Formula, Space group, Method, Result
BiRa2At, R-3m, r²SCAN+rVV10, hole effective mass mh* in the (001) plane 1.9 mₑ; hole effective mass along the c axis 6.6 mₑ
PdSr2Sb2, C2/m, r²SCAN+rVV10, Re εr at 633 nm wavelength 8.0; imaginary part of the dielectric constant at a wavelength of 633 nm 12